Calculated properties

Y2MgIr4Si3 (P-4m2, tetragonal) / r²SCAN / average volume per atom 17 Å3/atom
CoC2O4·4H2O (P-1) / HSE06 / theoretical energy band gap 4.3 eV
C7H4Cl4FGaO (P2_1/m, monoclinic) / r²SCAN+rVV10 / electron DOS effective mass 3.5 mₑ / effective density of states for electrons at T = 300 K 1.7e+20 cm⁻³ / CB1–CB2 separation 0.09 eV / mh 4.6 mₑ / mdh* 5.7 mₑ / valence band effective density of states Nv at 300 K 3.4e+20 cm⁻³
CsAuCl2 (R-3m, rhombohedral) / r²SCAN+rVV10 / theoretical minimum direct band gap 4.35 eV / theoretical electronic band gap Eg with SOC included 3.67 eV
BaNiBiAs (P4/nmm, tetragonal) / r²SCAN+rVV10 / Im ε_inter at ħω = 3 eV 5.7 / Im ε_inter at ħω = 5 eV 6.7
Sc2RuAg (Fm-3m, cubic) / r²SCAN / ε′(633 nm) -2.1 / imaginary dielectric function ε2(633 nm) 14
SrSnCl4 (I-4m2, tetragonal) / r²SCAN+rVV10 / in-plane (ab) hole effective mass 0.22 mₑ
Zr5CuBi3 (P6_3/mcm, hexagonal) / r²SCAN / ωp 2.86 eV / root mean square (RMS) electron velocity on the Fermi surface 3.87 ×10⁵ m/s / resistivity–mean free path product (ρλ) 24.5 ×10⁻¹⁶ Ω m² / minimum plasma frequency 2.11 eV / maximum Drude plasma frequency 3.97 eV / best-axis ρλ 13.3 ×10⁻¹⁶ Ω m²